{"formula": "VB4O7", "sg": "Cmcm", "case": "at 300 K", "xc": "r2SCAN+U", "median free path (heat carriers) [nm]": 120, "median speed (heat carriers) [km/s]": 5.5, "median lifetime (heat carriers) [ps]": 19}